DFT results

Mn<sub>2</sub>Ir (space group Cmcm)
functional: r²SCAN
atomic volume: 13.8 Å³ per atom

LiNbO3-type PbNiO<sub>3</sub>
functional: r²SCAN+U
atomic volume: 11.8 Å³ per atom

Np<sub>2</sub>BrF<sub>6</sub> (space group C2/m)
functional: r²SCAN
atomic volume: 16.1 Å³ per atom

Cs<sub>3</sub>Mn<sub>2</sub>SnBr<sub>9</sub> (space group P-3m1)
functional: r²SCAN+U+rVV10
atomic volume: 33.4 Å³ per atom

Cs<sub>4</sub>Cd<sub>2</sub>PbGe (space group Amm2)
functional: r²SCAN
atomic volume: 44.9 Å³ per atom

BiCu<sub>2</sub>F<sub>8</sub> (space group I422)
functional: r²SCAN
atomic volume: 13.8 Å³ per atom

TaFeRuPt (space group Pmmm)
functional: r²SCAN
atomic volume: 14.5 Å³ per atom

Ba<sub>2</sub>PdSn<sub>3</sub> (space group Fmmm)
functional: r²SCAN
atomic volume: 33.2 Å³ per atom